DFT results

TiVNb₂O₈ (space group C222, orthorhombic) | GGA-PBEsol | magnetic moment per atom: 0.21 μ_B/atom
PtNi₆(100) (space group C2/m, monoclinic), thickness t = 15.0 Å | GGA-PBEsol | magnetic moment per atom: 0.60 μ_B/atom
YFe₂B₂(100) (space group I4/mmm, tetragonal), thickness t = 7.2 Å | vdW-DF-cx | magnetic moment per atom: 0.52 μ_B/atom
L12 MnPt3 (space group Pm-3m), (111) surface, 11.3 Å film | GGA-PBE | magnetic moment per atom: 1.13 μ_B/atom
gamma-Ni | DFT-LDA | magnetic moment per atom: 0.60 μ_B/atom; vs expt.: saturation moment per atom = 0.6 μB (bulk)
χ-WCo₃(0001), thickness t = 6.1 Å | GGA-PBEsol | magnetic moment per atom: 0.40 μ_B/atom
CoNiSi₂(110) (space group Pmm2, orthorhombic), thickness t = 6.6 Å | GGA-PBE (remark: doubtful) | magnetic moment per atom: 0.06 μ_B/atom
MnZnTe₂(101̄0) (space group P3̄m1, trigonal), thickness t = 10.7 Å | DFT-LDA | magnetic moment per atom: 1.17 μ_B/atom
FeCo₃(111) (space group Pm3̄m, cubic), thickness t = 6.0 Å | DFT-LDA | magnetic moment per atom: 1.86 μ_B/atom
Na₂ReI₆, 2D sheet | r²SCAN | magnetic moment per atom: 0.33 μ_B/atom
Hf₂ZrTiCl₁₂ (space group P3̄1m, trigonal) | HSE (remark: doubtful: the k-mesh, or the interpolation on it, may be too coarse) | magnetic moment per atom: 0.06 μ_B/atom
RuCoGeSi, (100) film, about 14 Å thick (on the ordered crystal's own axes), with Pb for the outermost Ge | r²SCAN | magnetic moment per atom: 0.17 μ_B/atom
NiFe(110) (space group P4/nmm, tetragonal), thickness t = 3.5 Å | GGA-PBE | magnetic moment per atom: 1.83 μ_B/atom
MnP, (001) slab, approximately 9 Å thick | GGA-PBE | magnetic moment per atom: 0.91 μ_B/atom
bcc Fe(110) (space group Im3̄m, cubic), thickness t = 13.8 Å | DFT-LDA | magnetic moment per atom: 2.23 μ_B/atom
CoAl₂(112̄0) (space group P3̄m1, trigonal), thickness t = 4.1 Å | GGA-PBEsol | magnetic moment per atom: 0.32 μ_B/atom
MnNiP (space group Pnma, orthorhombic) | DFT-LDA | magnetic moment per atom: 0.58 μ_B/atom
RuRh₂Co₂(110) (space group I4/mmm, tetragonal), thickness t = 5.6 Å | GGA-PBEsol | magnetic moment per atom: 0.76 μ_B/atom
CoFe, (010) film, about 10 Å thick ({110} on the underlying cubic axes), with Mn for the outermost Fe | GGA-PBE | magnetic moment per atom: 2.36 μ_B/atom
VO₂, (100) slab, approximately 9 Å thick | GGA-PBE | magnetic moment per atom: 0.33 μ_B/atom
FePtNi(100) (space group Imm2, orthorhombic), thickness t = 4.0 Å | GGA-PBE | magnetic moment per atom: 1.44 μ_B/atom
4H-SrMnO3 (space group P63/mmc) | r2SCANh (remark: not the ground state) | magnetic moment per atom: 0.60 μ_B/atom
Fe₃Co₂Ni₇ (space group P2/m, monoclinic) | GGA-PBEsol | magnetic moment per atom: 1.30 μ_B/atom
CoNiAlIn (space group I4/mmm, tetragonal) | GGA-PBEsol | magnetic moment per atom: 0.16 μ_B/atom